Computed values

1. Li2TaNbO6 (R-3), (11-20) surface, 5.2 Å film: PBE computed band-gap energy 3.37 eV
2. hexagonal Ge<sub>3</sub>Si<sub>3</sub>N<sub>8</sub> (P-6), neutral V<sub>Ge</sub>, 28-atom cell: r2SCAN (remark: doubtful) highest spin magnetic moment among all atomic sites 0.636 Bohr magnetons
3. monoclinic AuIn<sub>2</sub>Sn<sub>2</sub> (C2/m), (0 0 1) facet, 19.1 Å film: PBE vacuum work function 3.96 eV
4. rhombohedral CdPbSSe (R3m), (11-20) facet, 6.1 Å film: PBEsol computed band-gap energy 2.00 eV
5. tetragonal CoRuSi<sub>4</sub> (P4/mmm): PBE electronic DOS in a window of about ±0.4 eV centered on the Fermi energy 0.432 states/eV per atom, highest zone-center phonon frequency of the computed cell 415.6 cm-1
6. rhombohedral Pb<sub>3</sub>CdS<sub>4</sub> (R-3m), (11-20) facet, 10.4 Å film: PBE E<sub>vac</sub> − E<sub>VBM</sub> 4.75 eV
7. trigonal Ni<sub>2</sub>Ga<sub>3</sub> (P-3m1), (0001) facet, 4.9 Å film: PBEsol (remark: doubtful: it includes the strain energy of another functional's geometry) surface energy 1.53 J m⁻²
8. monoclinic Hf<sub>3</sub>CN<sub>2</sub> (P2/m), S<sub>N</sub> (site 2 of 3), 1 in 8: LDA (remark: doubtful: it includes the strain energy of another functional's geometry) ΔE<sub>sub</sub> 3.16 eV